Crystal, Symmetry, Case, Theory, Remark, Result
wurtzite GaN, P63mc, "As on N's site next to Fe on Ga's site, charge +2, spin 5/2, about Cs symmetry, nucleus: Ga with 4 N at 1.95 to 1.96 Å, 5.81 Å from the atom with the most spin", DD-PBE0 on HSE06 geometries, a state with opposed spins is lower; not HSE06's ground state; the isotropic part lacks core polarization, ⁶⁹Ga isotropic hyperfine coupling -4.68 MHz; ⁶⁹Ga anisotropic hyperfine parameter b (A∥ = a + 2b) 0.21 MHz
(0001)-oriented α-Al2O3 with a hydroxylated surface (15.3 bridging OH sites/nm²), -, "band of the antisymmetric C-H stretch of CH2 bonded to two C (mixed with the antisymmetric C-H stretch of CH2 bonded to C and Si; antisymmetric C-H stretch of CH3 bonded to C; one mode per cell) at the reacting site after the step O-H* + Si(nPr)Cl3 → O-Si(nPr)Cl2* + HCl, simulation cell of 1.4 nm²", PBEsol, such values missed their lab check in r2SCAN+rVV10; the product may have lower forms, wave number (harmonic) 3019 cm^-1
amorphous ternary oxide containing indium and zinc in a mole ratio of 1 to 3, -, "O atom (neighbours Zn at 1.88 Å (which has 4 O), Zn at 1.95 Å (4 O), Zn at 1.96 Å (4 O)), pristine structure from quench run 5, 1 eV line broadening, absolute energy scale set by the measured peak of ZnO", LAK with a full core hole on r2SCAN geometries, such values missed their lab check; a learned potential made the glass, "O K-edge absorption onset at a cross section of 0.25 Mb 531.39 eV; E_centroid (O K-edge XAS, 528–548 eV) 538.32 eV; O K-edge XAS peak position (1st of 3 peaks) 534.8 eV; O K-edge NEXAFS peak energy (2nd peak out of 3) 539.6 eV; position of the 3rd of 3 oxygen K-edge X-ray absorption peaks 543.0 eV"
gas-phase protonolysis WO2Cl2 + HN(CH3)2 → WO2(N(CH3)2)Cl + HCl, -, -, ωB97X-D3(BJ), -, length of the first reactant's tungsten–chlorine bond undergoing reaction 2.25 Å; W–Cl Mayer bond order in the first reactant (reacting bond) 1.09; Hirshfeld stockholder charge of the first reactant's tungsten atom 0.78 e; separation between the H and N atoms of the second reactant's reacting bond 1.01 Å; Mayer bond order of the reacting H-N bond in the second reactant 0.98
P63mc 4H-SiC with 1.56% substitution of Si by Ti (7.6×10²⁰ cm⁻³), -, "periodically repeated neutral dopants, k site coordinated by 4 C, r2SCAN lattice constants of the pristine host, site symmetry 3m, no SOC", TASK on r2SCAN geometries, "not checked against measurements; another form is close in energy, and other methods may prefer it", impurity scattering potential for electrons (rms matrix element times cell volume) at q = 1.18 Å⁻¹ and 0.00 eV from the conduction band edge 42 eV Å³
amorphous-phase InGaZnO4, -, "reaction Zn-O + H2 → Zn-H + H-O of one molecule with one Zn-O bond, one representative bond, r = 2.06 Å, attacked atom Zn (neighbors O ×5), leaving atom O (neighbors Zn ×2, In ×2, angles to the bond 84°/115°/138°)", r2SCAN+rVV10, this method missed its lab check on reaction energies; a learned potential made the glass; other bonds change too; the search is unsure in glasses with a metal; reducing the cations instead may be far more favourable, overall reaction energy from the free gas molecule and guest-free glass to the product (negative if downhill) 1.11 eV
the reaction cyclo[CCHCHCHCH]* → cyclo[CCCHCHCH]* + H* on Si/Ti-terminated Ti5Si3(0001), -, -, RPBE//rev-vdW-DF2, not checked against measurements; the program warned about an electronic state, reaction energy with each species adsorbed separately -1.49 eV
Al(C2H5)2Cl on Al-terminated θ-CuAl2(001), -, -, detailed balance with unit sticking on rev-vdW-DF2, this method missed its lab check on binding energies, log₁₀ of the desorption rate coefficient in s⁻¹ at 200 °C 1.8
H interstitial near the interface of fully strained Al0.5Ga0.5N on GaN(0001), -, "in GaN, 5.1 Å from interface 2 on its N face (000-1) facing Al0.5Ga0.5N, relaxed with 1 N bond(s) at charge +1 and 3 Ga bond(s) at charge -1", HSE06, one site in one model; a metastable level; this method missed its lab check, "vertical charge transition level above the GaN VBM (charge 0 → -1) 3.08 eV; relaxation energy after the vertical transition from charge 0 to -1 1.06 eV; vertical charge transition level above the GaN VBM (charge -1 → 0) 1.13 eV; relaxation energy after the vertical transition from charge -1 to 0 0.89 eV; mass-weighted atomic displacement on charge capture or emission, ΔQ (0/-1) 2.2 amu^½ Å"
aqueous cleavage of the Si-Si bond of Si(OSiH3)2(SiH3)-SiH3 (a cluster model of silicon under its native oxide) by F⁻, -, "associative attack at 1 molar etchant, with 3 more water molecules included explicitly", ωB97M-V/SMD//B3LYP-D4, "this method missed its lab check; no saddle was found, so a constrained structure stands in for it", electronic energy of the first transition state (Si-F bond formation) relative to the separated reactants -55.0 kJ/mol
amorphous indium gallium zinc oxide with an atomic ratio of In:Ga:Zn = 1:4:1, -, "Zn atom (bonded to 4 O; 2.76 Å from the defect) at an O vacancy holding two H (charge +2; as one H on metal and a hydroxyl; the missing O was bonded to 1 In, 1 Ga and 1 Zn; nearest metals Ga at 2.1 Å, Zn at 2.2 Å, In at 2.7 Å, Ga at 2.8 Å and Zn at 3.1 Å)", LAK on r2SCAN geometries, such values missed their lab check; a learned potential made the glass, ⁶⁷Zn C_Q 31.0 MHz
alpha-beryllium oxide, -, "F replacing O next to an O vacancy, most stable geometry for each charge state", r2SCAN, its two charges lie on unlike sites or axes; not checked against measurements, "charge-state transition level (0/−1) referenced to the VBM 6.65 eV; pressure derivative of the (0/-1) level position above the valence-band maximum 17 meV/GPa; shift per unit pressure of the (0/-1) trap depth measured from the conduction band edge, EC − ET 33 meV/GPa"
interstitial O in amorphous Ga-Zn oxide (Ga:Zn = 1:2), -, "at a site where it rests at charge 0 as a peroxide ion, with O bonded to Zn at 1.97 Å, Zn at 2.04 Å, Zn at 2.20 Å, and O bonded to Zn at 2.01 Å, Ga at 2.20 Å, Zn at 2.50 Å", r2SCAN, "a learned potential made the glass; not checked against measurements, and a related check on crystals missed; one site in one model", charge-state transition level (0/−2) referenced to the VBM 0.67 eV
amorphous In-Ga-Zn oxide (In:Ga:Zn = 2:3:1), -, "O atom (bonded to 1 In, 2 Ga and 1 Zn; 3.67 Å from the defect) at interstitial H (charge -1; as H on metal; nearest metals Ga at 1.9 Å, Ga at 2.0 Å, In at 2.0 Å, Zn at 2.6 Å and In at 3.3 Å)", r2SCAN, such values missed their lab check; a learned potential made the glass; usually not the lowest form at this charge, oxygen-17 quadrupolar coupling C_Q 3.99 MHz; EFG asymmetry parameter η 0.60
wurtzite GaN with Be on 16.7% of the cation sites and Hf on 16.7% of the cation sites, -, "stress-free, one quasi-random Ga32Be8Hf8N48 cell, single domain", HSE06, not checked against measurements, stiffness tensor element c11 303 GPa; stiffness tensor element c12 132 GPa; stiffness tensor element c13 120 GPa; stiffness tensor element c33 282 GPa; stiffness tensor element c44 91 GPa
"hydroxylated monoclinic ZrO2(-111), with 2.3 terminal OH, 2.3 bridging OH and 2.3 H2O per nm²", -, "reaction O-H* + Ti(NMe2)4 → O-Ti(NMe2)3* + HNMe2 (first ligand exchange), 1.33 nm² cell", r2SCAN+rVV10, -, bond distance of the new Ti-O bond in the product state 1.92 Å
c-boron arsenide, -, "interstitial Fe atom, charge state +1, 3 unpaired electrons, free-carrier scattering neglected, defect concentration 1 × 10²⁰ cm⁻³", PBEsol (partly with r2SCAN force constants) + T-matrix and Boltzmann transport, "the same calculation in r2SCAN missed its lab check on dopants that give free carriers; leaves out scattering by the defect's spin or reorientation; rough, as its electronic state depends on the k-points; sensitive to a small gap between the defect's levels", lattice thermal conductivity at 300 K with defect scattering from force-constant changes only (defect mass neglected) 161 W m⁻¹ K⁻¹
polar orthorhombic Hf0.5Zr0.5O2 with Ce substituting for 12.5% of the cations, -, "coherent with the (111) plane of the polar phase at 0% biaxial strain, in its own most stable orientation, one SQS supercell (Hf14Zr14Ce4O64)", PBEsol, not checked against measurements, smallest of the three pseudocubic lattice parameters 5.093 Å; intermediate pseudocubic lattice parameter 5.121 Å; largest pseudocubic lattice parameter 5.271 Å
elementary step Hf(NH)F3* → HfNF3* + H* at the Hf/N-terminated (100) surface of HfN, -, -, harmonic transition-state theory on optB88-vdW//rev-vdW-DF2, "the same calculation in rev-vdW-DF2 missed its lab check on barriers; the barrier may be too low, as DFT didn't follow the whole path", "lg(k_fwd/s⁻¹) at 200 °C -1.1; lg(k_fwd/s⁻¹) at 300 °C 1.5; lg(k_fwd/s⁻¹) at 400 °C 3.3; log10(k_rev/s⁻¹) at 300 °C, per site at unit coverages 1.5"
alpha-quartz silica, -, "B replacing Si next to Ge replacing Si, net magnetization 1 μB (q = -2), 0 μB (q = -3), metastable geometry for q = -2", DD-r2SCAN, it has rearranged away from the named sites; one charge is never the lowest (negative U); the pair isn't bound at some charges; an unsure charge correction, mass-weighted structural difference ΔQ = (Σ mi ΔR_i²)^½ between charge states -2 and -3 2.72 amu^½ Å; largest single-atom relaxation between charge states -2 and -3 0.27 Å
cobalt, No. 225, "defect pair of manganese and off-center fluorine, each replacing one cobalt atom,, 108-site supercell, pair separation 2.94 Å, lattice-site separation 2.48 Å, no common host neighbors, F coordinated by 4 Co", r2SCAN, this method missed its lab check on indium's pairs in Cu and Ag; r2SCAN overstates cobalt's moment; may include binding to the vacancy beside F, binding energy of the complex (positive if association is favoured) 0.087 eV
Hf, P63/mmc, "in shear on (0001) along [2-1-10], other stresses relaxed", r2SCAN, -, frequency of the softest non-translational phonon mode in a small supercell under 17.5% shear strain (negative values denote imaginary modes) 0.91 THz
amorphous ternary oxide containing gallium and zinc in a mole ratio of 1 to 5, -, "O atom (bonded to 4 Zn at 1.89 to 2.10 Å), defect-free quenched configuration #4", HSE06 on r2SCAN geometries, such values missed their lab check; a learned potential made the glass, oxygen-17 quadrupolar coupling C_Q -2.96 MHz
amorphous In-Zn oxide (In:Zn = 2:1), -, "In atom (bonded to 5 O; 3.60 Å from the defect) at an O vacancy holding two H (charge 0; as two H on metals; the missing O was bonded to 3 In and 1 Zn; nearest metals In at 2.0 Å, In at 2.1 Å, In at 2.4 Å, Zn at 2.7 Å and In at 3.3 Å)", HSE06 on r2SCAN geometries, "such values missed their lab check, which had only other elements; a learned potential made the glass", nuclear quadrupole interaction constant C_Q(¹¹⁵In) 224 MHz
titanium disilicide, No. 70, "randomly distributed substitutional Zr on Ti sites, Ti-site fraction 74%, overall site fraction 24.8/100", r2SCAN on PBEsol geometries, -, rough proportion of the projected density of states (PDOS) at the Fermi energy due to titanium 27 %; rough proportion of the projected density of states (PDOS) at the Fermi energy due to silicon 25 %; rough proportion of the projected density of states (PDOS) at the Fermi energy due to zirconium 48 %
clean W(100), -, "one impact of a neutral 25 eV He atom, impacting along the normal, in-plane distances 1.18 Å and 1.79 Å from two uppermost W atoms, at 0 K, when the force on the projectile peaks", r2SCAN, "not checked against measurements; one trajectory, not a mean", "potential energy U, with U = 0 for the slab at rest and the projectile infinitely far away 20.16 eV"
O vacancy near the interface of amorphous SiO2 on monolayer MoS2, -, "at a depth of 5.1 Å in amorphous SiO2 from interface 1, 2-fold coordinated by Si", TASK, one site in one model; one charge is only metastable; the same calculation in HSE06 missed its lab check, +1/0 transition energy above the valence-band top of single-layer MoS2 -0.86 eV
the first transition state in the aqueous cleavage of the Si-Si bond of Si(OH)3-Si(SiH3)2GeH3 (a cluster model of SiGe) by water, -, "3 further explicit waters, in pure water, associative path; at this point: Si-O forms", ωB97M-V/SMD//B3LYP-D4, -, Si-Si WBO (bond to leaving group) 0.86; IAO atomic charge at the Si centre 1.56 e; IAO charge on the leaving Si -0.22 e; bond order (Wiberg) of the nascent Si–O bond 0.21
tetragonal magnesium fluoride, -, interstitial Pt atom, r2SCAN, -, Pt–F nearest-neighbour bond length for charge +4 1.94 Å; Pt–F nearest-neighbour bond length for charge +3 1.96 Å; Pt–F nearest-neighbour bond length for charge +2 1.97 Å; Pt–F nearest-neighbour bond length for charge +1 2.02 Å; Pt–F nearest-neighbour bond length for charge 0 2.00 Å; Pt–Mg nearest-neighbour bond length for charge -2 2.39 Å
wurtzite cadmium sulfide, No. 186, "interstitial Li atom, at the chemical-potential limit giving the lowest formation energy, Δμ(Li) = -1.48 eV (elemental reference)", r2SCAN+rVV10 with HSE06 band edges + a hydrogenic model with r2SCAN's band mass, a lower state may be missing; not checked against measurements, formation energy E_f of the defect with charge 0 for a Fermi level at the top of the valence band 1.01 eV
PtAl2, Fm-3m, "fluorite-type structure, in shear on (110) along [1-10], other stresses relaxed", r2SCAN, not checked against measurements; approximate; only a few wavevectors were tested, "ideal strength (true stress, limited by elastic instability) 4.48 GPa; engineering shear strain γ at first instability 12.1 %"
PtSi, Pnma, "free-standing 1.17 nm diameter [100] nanowire, 40 atoms per repeat, as Pt20Si20", RPBE on rescaled r2SCAN geometries, partly reconstructed from the ideal cut, "g(EF), electronic density of states per atom at the Fermi level 0.372 states/(eV atom)"